Computed values

At the r2SCAN+rVV10 level, HgTaSe<sub>2</sub> (P-6m2, hexagonal) shows a first-neighbor distance r(Ta–Se) of 2.59 angstrom and a first-neighbor distance r(Hg–Se) of 3.31 angstrom.
According to DFT-r2SCAN, HfNbFe<sub>2</sub> (Fm-3m, cubic) has a number of 5d electrons per hafnium atom in filled states of 3.1, an E<sub>F</sub>-referenced center of mass of the occupied Hf 5d partial DOS of -2.59 eV, a number of 4d electrons per niobium atom in filled states of 4.3, an E<sub>F</sub>-referenced center of mass of the occupied Nb 4d partial DOS of -2.56 eV, a number of 3d electrons per iron atom in filled states of 6.9 and an E<sub>F</sub>-referenced center of mass of the occupied Fe 3d partial DOS of -2.02 eV.
According to r2SCAN+rVV10, C<sub>14</sub>H<sub>12</sub>N<sub>2</sub>O<sub>6</sub> (P2<sub>1</sub>/c, monoclinic) has a cell volume per atom of 9.3 Å3/atom.
According to DFT-r2SCAN, Na<sub>3</sub>Dy<sub>3</sub>PaS<sub>8</sub> (R-3m, rhombohedral) (remark: 4f levels left out) has a calculated minimum vertical gap between the valence and conduction bands of 0.49 eV and a calculated SOC-corrected band gap of 0.41 eV.
According to DFT-HSE06, K2InAlSe4 (I-4) has a calculated band-gap energy of 2.86 eV.
According to r2SCAN+U, CoTa2O6 (P321) has an effective density of states in the valence band at 300 K of 7.4e+20 per cm³, an energy offset ΔE to the next same-spin valence band of 0.00 eV and an energy separation between the spin-up and spin-down valence-band maxima of 0.01 eV.
At the DFT-r2SCAN level, Sr<sub>2</sub>Mg<sub>2</sub>GeSi (P-6m2, hexagonal) shows an E(VB) − E(VB−1) of 0.00 eV.
According to DFT-r2SCAN, ZnRuSi₄ (I4/mcm, tetragonal) has a real permittivity ε′ at 633 nm of 25 and an ε″(633 nm) of 25.
According to DFT-r2SCAN, Al<sub>3</sub>O<sub>4</sub>F (Cc, monoclinic) has an average Bader volume per Al atom of 3.2 Å^3, an average Bader volume per O atom of 12.6 Å^3 and an average Bader volume per F atom of 11.6 Å^3.
At the DFT-r2SCAN level, MoPd<sub>2</sub>Au (P4/mmm, tetragonal) shows a bulk modulus B<sub>0</sub> of 197 GPa.
According to r2SCAN+rVV10, Rb<sub>4</sub>LaU<sub>3</sub>Te<sub>8</sub> (R-3m, rhombohedral) has a calculated band-gap energy of 0.21 eV.
According to r2SCAN+U+rVV10, CrV16O41 (Pmm2) has a depth of the other spin channel's band edge below the valence band maximum of 1.98 eV and an E<sub>CBM</sub>(opposite spin) − E<sub>CBM</sub> of 0.05 eV.